First-principles data

The (100) surface of InBi (I4/m) (12.0 Å film) was studied in GGA-PBEsol, where its density of states within about 0.2 eV of the Fermi level equals 0.557 states/eV per atom. Within r²SCAN, the (110) surface of V3W5 (P4/mmm) (4.4 Å film) is found to have a density of states within about 0.2 eV of the Fermi level of 1.349 states/eV per atom. The (1 1 0) facet of Au3 Ca2 Sr1 (P4/mmm, no. 123) (t_film = 10.3 Å) was studied in r²SCAN, where its density of states within about 0.2 eV of the Fermi level equals 0.726 states/eV per atom. The (0 1 0) facet of Al4 Nb1 Ni2 Ru3 (Amm2, no. 38) (t_film = 6.3 Å) was studied in r2SCAN-L, where its density of states within about 0.2 eV of the Fermi level equals 0.666 states/eV per atom. The (1 1 0) facet of Co4 Ni1 Pt5 (P4/mmm, no. 123) (t_film = 3.8 Å) was studied in r²SCAN, where its density of states within about 0.2 eV of the Fermi level equals 0.908 states/eV per atom, its spin polarisation near the Fermi level equals -65.31 % and its largest spin moment on one atom equals 2.278 μB. Within r²SCAN, the (110) surface of HfTiCu (I4mm) (8.6 Å film) is found to have a density of states within about 0.2 eV of the Fermi level of 1.213 states/eV per atom. The (1 1 0) facet of Bi1 Cu1 Zn1 (F-43m, no. 216) (t_film = 8.7 Å) was studied in r²SCAN, where its density of states within about 0.2 eV of the Fermi level equals 0.132 states/eV per atom. Within HSE, the (11-20) facet of Cu2 Mg1 Pd1 Sc4 (R-3m, no. 166) (t_film = 11.7 Å) is found to have a density of states within about 0.2 eV of the Fermi level of 0.638 states/eV per atom. The (1 1 0) facet of Ga2 Mg1 (I4/mmm, no. 139) (t_film = 10.7 Å) was studied in GGA-PBEsol, where its density of states within about 0.2 eV of the Fermi level equals 0.421 states/eV per atom. Co4 Ni1 Pt4 (I4/mmm, no. 139) was studied in r²SCAN, where its density of states within about 0.2 eV of the Fermi level equals 0.801 states/eV per atom, its spin polarisation near the Fermi level equals -52.92 % and its largest spin moment on one atom equals 2.084 μB. A (100)-oriented film of Ba1 Co1 Mn1 P2 (thickness of about 8 Å, with substitution of the outermost Mn by Ni) was studied in GGA-PBEsol, where its density of states within about 0.2 eV of the Fermi level equals 0.625 states/eV per atom, its spin polarisation near the Fermi level equals -24.57 % and its largest spin moment on one atom equals 0.994 μB. Bi2 Hg1 Sn1 (R-3m, no. 166) was studied in r2SCAN+rVV10, where its density of states within about 0.2 eV of the Fermi level equals 0.542 states/eV per atom and its mean Fermi velocity equals 10.46 10⁵ m/s. Within LDA, a two-dimensional structure of ruthenium triiodide (RuI3) (R-3, no. 148) (2L) is found to have a density of states within about 0.2 eV of the Fermi level of 1.087 states/eV per atom. VRh2Pt (Ama2) was studied in MS1, where its density of states within about 0.2 eV of the Fermi level equals 0.698 states/eV per atom. Within r²SCAN, Au2 Ge4 Y3 (C2/m, no. 12) is found to have a density of states within about 0.2 eV of the Fermi level of 0.366 states/eV per atom. Within optB88-vdW, the (11-20) surface of Sc2HfIr2 (P-3m1) (4.5 Å film) is found to have a density of states within about 0.2 eV of the Fermi level of 1.014 states/eV per atom.